DFT results

Ce2RuBiO6 in #123 / GGA-PBEsol (remark: doubtful) / density ρ: 8.088 g/cm^3 / ⟨d_NN⟩: 2.182 Å / length of lattice vector a: 5.841 Å / lattice constant c: 4.130 Å / mean distance d_avg of the 6 nearest atoms from the Bi site: 2.137 Å